Computed values

r2SCAN+U predicts that Li5V3O8 in C2/m has a ΔEf of -2.5 eV/atom.

r2SCANh predicts that ScCuS2 in P3m1 has a ΔEf of -1.5 eV/atom.

DFT (r2SCAN) predicts that Ir7La3B2 in R-3m has a ΔEf of -0.7 eV/atom.

r2SCAN+U predicts that Cr2YRb4F12 in I41md has a ΔEf of -3.3 eV/atom.

r2SCAN+rVV10 gives RbOH·4H2O in Cmm2 a ΔEf of -1.2 eV/atom.

DFT (r2SCAN) gives Cu3Ti2Zr3 in P63/mcm a ΔEf of -0.1 eV/atom.

DFT (PBE) gives Te in F222 a ΔEf of 0.1 eV/atom. Experimentally, Te (amorphous) has a formation enthalpy of 2.7 kcal/mol (298 K).

r2SCAN+U gives TeO3 in R-3 (no spin) a ΔEf of -1.0 eV/atom. In the lab, TeO3 (R-3c) shows a formation enthalpy of -0.911 eV/atom.

DFT (PBEsol) gives AlPO4 in C2 a ΔEf of -2.7 eV/atom. Measurements on AlPO4 (berlinite, P3121) find a formation enthalpy of -1733.4 kJ/mol (298.15 K).

DFT (PBE) gives MgCeLi in P63/mmc a ΔEf of 0.1 eV/atom.

DFT (r2SCAN) gives IrCsO4 in C2/c a ΔEf of -1.0 eV/atom.

DFT (PBE) predicts that 1T-Ta2CS2 in P-3m1 has a ΔEf of -0.9 eV/atom.

r2SCAN+U gives V2HgO6 in I4/mmm a ΔEf of -1.8 eV/atom.

DFT (r2SCAN) predicts that Ti3NTe in Cmcm has a ΔEf of -1.1 eV/atom.

r2SCANh gives LuBO3 in Cmc21 a ΔEf of -3.2 eV/atom.

DFT (PBE) predicts that LaIrGe in P213 has a ΔEf of -0.8 eV/atom.